Computed values

We ran r²SCAN on MnAl₃ intermetallic (I4/mmm) and found that its rigidity modulus is 73 GPa and its E-modulus is 168 GPa.